Calculated properties

Compound; Symmetry; Theory; Remark; Formation energy [eV/atom]
Li3V3S5Se; Cm, no. 8; GGA-PBEsol; -; -1.14
Ga3PAsSb; Cm, no. 8; PET-OMat-S+D3(BJ) (machine-learned potential); -; -0.23
HfSiC2; P3m1, no. 156; GGA-PBE; -; -0.14
PtMoSe2Te2; P3m1, no. 156; r2SCAN+rVV10; doubtful: it includes the strain energy of another functional's geometry; -0.22
TiFeI6 (titanium iron iodide); R3, no. 146; DFT-LDA; -; -0.99
intermetallic Ti2Ta2NbRu5; P4/mmm, no. 123; r²SCAN; doubtful: it includes the strain energy of another functional's geometry; -0.53
Zr3CN2; C2/m; BLYP; doubtful: it includes the strain energy of another functional's geometry; -1.67
GeSi2C2Sn; Imm2, no. 44; r²SCAN; doubtful: it includes the strain energy of another functional's geometry; 0.21